Simulation summary

Compound; Symmetry; Case; Functional; Remark; Surface energy [J/m²]
SrCaMgTeO6; Pc; (11-3) surface; r²SCAN; -; 1.43
Lu8Y7CrO24; P-3m1, No. 164; (11-20)-oriented surface; r²SCAN; -; 1.28
Mn4Al3; C2/m; (100) surface; r²SCAN; -; 1.44
Sc7Ge2Te2; Imm2, No. 44; (010)-oriented surface; r²SCAN; -; 0.79
Na3CaTbMo4O16; P-1, No. 2; (103)-oriented surface; r²SCAN; -; 0.50
MgAu2; I4/mmm, No. 139; (110)-oriented surface; r²SCAN; -; 0.78
HfZr4O; C2/c; (310) surface; r2SCAN+rVV10; -; 2.19
Ca2Eu2In2N; I4_1/amd, No. 141; (001)-oriented surface; r²SCAN; -; 0.79
SrAu3In3; Pmmn, No. 59; (001)-oriented surface; r²SCAN; -; 0.78
naldrettite (Pd2Sb); -; (150)-oriented surface; r²SCAN; -; 0.95
B2 YAu; Pm-3m; (211) surface; r²SCAN; -; 1.11
Fe3AlGe; R-3m, No. 166; (0001)-oriented surface; r²SCAN; -; 1.56
RaMo3Te3; P6_3/m, No. 176; (10-10)-oriented surface; r2SCAN+rVV10; -; 0.48
CaMn4Al8; I4/mmm, No. 139; (111)-oriented surface; r²SCAN; -; 1.42
CeB12; Fm-3m, No. 225; (331)-oriented surface; r²SCAN; -; 2.88
HgZn7Sn8As16; I-4, No. 82; (112)-oriented surface; r²SCAN; -; 0.69
SrMg2As2; P-3m1, No. 164; (10-11)-oriented surface; r2SCAN+rVV10; -; 0.67
Y5Sn4; Cmce, No. 64; (001)-oriented surface; r²SCAN; -; 1.04
Zr2Fe3Ge; P6_3/mmc, No. 194; (11-22)-oriented surface; r²SCAN; -; 2.17
LaPd2Cu; I4/mmm; (213) surface; r²SCAN; -; 0.84
Y5Si4; P41212; (101) surface; r²SCAN; -; 1.21
ScZr5N4; C2/m, No. 12; (11-1)-oriented surface; GGA-PBEsol; -; 2.07
Ca16RuSi7O32; P1, No. 1; (111)-oriented surface; r²SCAN; may be polar; 1.01
Na3La2(BO3)3; Amm2, No. 38; (102)-oriented surface; r²SCAN; -; 0.75